[HSE06 + spin-orbit coupling] Al0.375Ga0.625N/In0.1875Al0.8125N on GaN(0001) (remark: this method failed a lab check: barrier for holes): hole barrier from the first layer into the second layer = 0.136 eV
[HSE06 + spin-orbit coupling] In0.3125Al0.6875N/GaN on GaN(10−10) (remark: this method failed a lab check: barrier for holes): hole barrier from the first layer into the second layer = -0.190 eV
[HSE06 + spin-orbit coupling] Al₀.₇₅In₀.₂₅N/Ga₀.₁₈₇₅Al₀.₈₁₂₅N heterojunction on GaN(0001) (remark: this method failed a lab check: barrier for holes): hole barrier from the first layer into the second layer = 0.123 eV
[HSE06 + spin-orbit coupling] Ga₀.₈₇₅Al₀.₁₂₅N/Al₀.₇₅In₀.₂₅N heterojunction on GaN(0001) (remark: this method failed a lab check: barrier for holes): hole barrier from the first layer into the second layer = 0.205 eV
[HSE06 + spin-orbit coupling] Al₀.₆₂₅In₀.₃₇₅N/Ga₀.₄₃₇₅Al₀.₅₆₂₅N heterojunction on GaN(0001) (remark: this method failed a lab check: barrier for holes): hole barrier from the first layer into the second layer = 0.203 eV
[HSE06 + spin-orbit coupling] In0.25Al0.4375Ga0.3125N/In0.25Ga0.75N on ZnO(0001) (remark: this method failed a lab check: barrier for holes): hole barrier from the first layer into the second layer = -0.349 eV
[HSE06 + spin-orbit coupling] Si0.90625Sn0.09375/Si0.5Ge0.5 on Si(001) (remark: the electron barrier from the first layer into the second missed its lab check): hole barrier from the first layer into the second layer = -0.188 eV
[HSE06 + spin-orbit coupling] Al₀.₈₁₂₅In₀.₁₈₇₅N/Ga₀.₈₇₅In₀.₁₂₅N heterojunction on GaN(0001) (remark: this method failed a lab check: barrier for holes): hole barrier from the first layer into the second layer = -0.521 eV
[HSE06 + spin-orbit coupling] In0.3125Al0.6875N/Al0.25Ga0.75N on GaN(0001) (remark: this method failed a lab check: barrier for holes): hole barrier from the first layer into the second layer = -0.006 eV
[a dielectric-dependent hybrid + spin-orbit coupling] YLu₀.₅Al₀.₅O₃/KTaO₃ heterojunction on PbTiO₃(001) (remark: the hole barrier from the first layer into the second missed its lab check): hole barrier from the first layer into the second layer = 0.062 eV
[HSE06 + spin-orbit coupling] Ga₀.₁₈₇₅Al₀.₈₁₂₅N/In₀.₃₁₂₅Al₀.₄₃₇₅Ga₀.₂₅N heterojunction on GaN(0001) (remark: this method failed a lab check: barrier for holes): hole barrier from the first layer into the second layer = -0.434 eV
[HSE06 + spin-orbit coupling] InSb₀.₆₈₇₅As₀.₃₁₂₅/Al₀.₅₆₂₅In₀.₄₃₇₅Sb heterojunction on AlSb(110): hole barrier from the first layer into the second layer = 0.126 eV, calculated energy gap of the first layer = 0.075 eV
[HSE06 + spin-orbit coupling] In0.25Al0.125Ga0.625N/In0.3125Al0.6875N on Mg0.1875Zn0.8125O(10−10) (remark: this method failed a lab check: barrier for holes): hole barrier from the first layer into the second layer = 0.266 eV
[HSE06 + spin-orbit coupling] CdSe₀.₁₂₅S₀.₈₇₅/Hg₀.₆₈₇₅Zn₀.₃₁₂₅S₀.₆₈₇₅Te₀.₃₁₂₅ heterojunction on InP(001): hole barrier from the first layer into the second layer = -0.931 eV, calculated energy gap of the second layer = 0.587 eV
[HSE06 + spin-orbit coupling] Al0.8125Ga0.1875N/In0.1875Ga0.8125N on GaN(0001) (remark: this method failed a lab check: barrier for holes): hole barrier from the first layer into the second layer = -0.605 eV
[HSE06 + spin-orbit coupling] Al₀.₈₁₂₅In₀.₁₈₇₅N/In₀.₀₆₂₅Al₀.₅Ga₀.₄₃₇₅N heterojunction on GaN(0001) (remark: this method failed a lab check: barrier for holes): hole barrier from the first layer into the second layer = -0.139 eV
[a dielectric-dependent hybrid + spin-orbit coupling] YLu₀.₅Sc₀.₅O₃/LaScO₃ heterojunction on KNbO₃(001) (remark: the hole barrier from the first layer into the second missed its lab check): hole barrier from the first layer into the second layer = 0.058 eV
[HSE06 + spin-orbit coupling] AlN/In₀.₁₂₅Al₀.₁₈₇₅Ga₀.₆₈₇₅N heterojunction on GaN(0001) (remark: this method failed a lab check: barrier for holes): hole barrier from the first layer into the second layer = -0.506 eV
[HSE06 + spin-orbit coupling] In0.1875Al0.8125N/AlN on AlN(10−10) (remark: this method failed a lab check: barrier for holes): hole barrier from the first layer into the second layer = 0.421 eV
[HSE06 + spin-orbit coupling] GaN/In₀.₃₇₅Al₀.₅Ga₀.₁₂₅N heterojunction on ZnO(0001) (remark: this method failed a lab check: barrier for holes): hole barrier from the first layer into the second layer = 0.105 eV
[HSE06 + spin-orbit coupling] Ga₀.₈₁₂₅In₀.₁₈₇₅N/Ga₀.₅Al₀.₅N heterojunction on GaN(101̄0) (remark: this method failed a lab check: barrier for holes): hole barrier from the first layer into the second layer = 0.436 eV
[HSE06 + spin-orbit coupling] Sn₀.₀₉₃₇₅Si₀.₉₀₆₂₅/Si₀.₅₉₃₇₅Ge₀.₃₇₅Sn₀.₀₃₁₂₅ heterojunction on Ge(001) (remark: the electron barrier from the first layer into the second missed its lab check): hole barrier from the first layer into the second layer = -0.149 eV, calculated energy gap of the first layer = 0.662 eV
[HSE06 + spin-orbit coupling] Al₀.₆₈₇₅In₀.₃₁₂₅N/Al₀.₈₁₂₅In₀.₁₈₇₅N heterojunction on GaN(0001) (remark: this method failed a lab check: barrier for holes): hole barrier from the first layer into the second layer = 0.166 eV
[a dielectric-dependent hybrid + spin-orbit coupling] LaScO₃/LaY₀.₂₅Lu₀.₇₅O₃ heterojunction on Ba₀.₅Pb₀.₅HfO₃(001) (remark: the hole barrier from the first layer into the second missed its lab check): hole barrier from the first layer into the second layer = -0.043 eV
[HSE06 + spin-orbit coupling] In₀.₃₁₂₅Al₀.₅₆₂₅Ga₀.₁₂₅N/GaN heterojunction on GaN(0001) (remark: this method failed a lab check: barrier for holes): hole barrier from the first layer into the second layer = -0.079 eV
[HSE06 + spin-orbit coupling] Ga₀.₈₁₂₅Al₀.₁₈₇₅N/Al₀.₇₅In₀.₂₅N heterojunction on GaN(0001) (remark: this method failed a lab check: barrier for holes): hole barrier from the first layer into the second layer = 0.165 eV
[HSE06 + spin-orbit coupling] Sn₀.₁₂₅Si₀.₈₇₅/Sn₀.₀₃₁₂₅Ge₀.₉₆₈₇₅ heterojunction on Ge(001) (remark: the electron barrier from the first layer into the second missed its lab check): hole barrier from the first layer into the second layer = -0.524 eV, calculated energy gap of the first layer = 0.733 eV
[HSE06 + spin-orbit coupling] Al₀.₆₈₇₅In₀.₃₁₂₅N/Ga₀.₉₃₇₅In₀.₀₆₂₅N heterojunction on GaN(101̄0) (remark: this method failed a lab check: barrier for holes): hole barrier from the first layer into the second layer = -0.266 eV
[HSE06 + spin-orbit coupling] Ga₀.₈₁₂₅In₀.₁₈₇₅N/Al₀.₆₈₇₅In₀.₃₁₂₅N heterojunction on ZnO(0001) (remark: this method failed a lab check: barrier for holes): hole barrier from the first layer into the second layer = 0.329 eV
[HSE06 + spin-orbit coupling] Ga₀.₄₃₇₅Al₀.₅₆₂₅N/Al₀.₈₁₂₅In₀.₁₈₇₅N heterojunction on In₀.₁₂₅Al₀.₈₇₅N(101̄0) (remark: this method failed a lab check: barrier for holes): hole barrier from the first layer into the second layer = -0.029 eV
[HSE06 + spin-orbit coupling] In₀.₃₇₅Al₀.₂₅Ga₀.₃₇₅N/Al₀.₆₈₇₅In₀.₃₁₂₅N heterojunction on In₀.₂₅Ga₀.₇₅N(0001) (remark: this method failed a lab check: barrier for holes): hole barrier from the first layer into the second layer = 0.266 eV